WC run on Y4CNO2 in I4/mmm, using the Sc4CNO2 cell parameters finished: density of states within about 0.2 eV of the Fermi energy = 0.187 states/eV per atom
r2SCAN+SOC run on AgSc2Au in Fm-3m finished: density of states within about 0.2 eV of the Fermi energy = 0.670 states/eV per atom, mean magnitude of the group velocity on the Fermi surface = 4.190 10⁵ m/s
HSE06 run on BaMgPtGe2 in I-4m2 finished: density of states within about 0.2 eV of the Fermi energy = 0.307 states/eV per atom, Voigt–Reuss–Hill shear modulus = 43.12 GPa, VRH-averaged elastic modulus E = 107.1 GPa, second-order elastic constant C11 = 124.2 GPa, second-order elastic constant C12 = 36.49 GPa, second-order elastic constant C13 = 47.75 GPa
r2SCAN run on CrZnAl2 in I-4m2, using the WZnAl2 cell parameters finished: density of states within about 0.2 eV of the Fermi energy = 0.379 states/eV per atom, mean magnitude of the group velocity on the Fermi surface = 6.861 10⁵ m/s, spin polarization P close to the Fermi level = -27.40 %, largest local magnetic moment (spin contribution) = 2.820 μB